Calculations on L12 Ni₃Fe (+0.8% biaxial strain in the (110) plane) with PBEsol yield a density of 8.991 g/cm³, an average nearest-neighbour interatomic distance of 2.452 angstrom, a shortest Fe–X distance (X in the first shell) of 2.452 angstrom, a distance from Fe to its farthest first-shell neighbor of 2.485 angstrom and a relative change in the (110) interplanar spacing of -0.535 %.

Calculations on ZrRuN₂ (P6̄m2, hexagonal) with PBE yield a density of 8.196 g/cm³, an average nearest-neighbour interatomic distance of 2.228 angstrom, a unit cell dimension a of 3.143 angstrom, a length of lattice vector c of 5.217 angstrom and an average nearest-neighbor distance at the 6-coordinate Ru site of 2.220 angstrom.

Calculations on WSe3 (P6/mmm) with PBEsol yield a density of 5.494 g/cm³, an average nearest-neighbour interatomic distance of 2.451 angstrom, a unit cell dimension a of 9.498 angstrom, a length of lattice vector c of 4.884 angstrom and an average nearest-neighbor distance at the 2-coordinate Se site of 2.454 angstrom.

Calculations on R8 germanium with PBEsol yield a density of 5.883 g/cm³, an average nearest-neighbour interatomic distance of 2.480 angstrom, a unit cell dimension a of 9.851 angstrom, a length of lattice vector c of 5.854 angstrom and an average nearest-neighbor distance at the 4-coordinate Ge site of 2.489 angstrom. Experiment gives Ge (Fd-3m) a density of 5.36 g/cm³ (298 K).